Computed values

Br substituting for Fe ($\mathrm{Br_{Fe}}$) in LiLa$_2$FeO$_6$ in #148 (1 in every 4 substituted) was studied in PBEsol+SOC (remark: not the ground state), where its net spin magnetic moment per cell equals 8.978 μ_B, its max. atomic spin moment m$_s$ equals 2.285 μ_B and its maximum absolute site-resolved orbital moment m$_{orb}$ equals 0.002 μ_B.

Ge substituting for Sc ($\mathrm{Ge_{Sc}}$) in thortveitite (Sc$_2$Si$_2$O$_7$) (1 in every 6 substituted) was studied in PBEsol+SOC, where its net spin magnetic moment per cell equals 0.999 μ_B, its max. atomic spin moment m$_s$ equals 0.337 μ_B and its maximum absolute site-resolved orbital moment m$_{orb}$ equals 0.000 μ_B.